Simulation summary

1. the reaction HCHO* → HCO* + H* on Ru(0001) precovered with 1.9 (EtCp) per nm², 1.59 nm² cell: rev-vdW-DF2 C-H distance in the transition state (breaking bond) 1.57 Å, magnitude of the transition state's imaginary frequency (rigid slab) 678 cm-1, net Bader charge on the adsorbate in the transition state -0.71 e, zero-point correction to the forward barrier -0.09 eV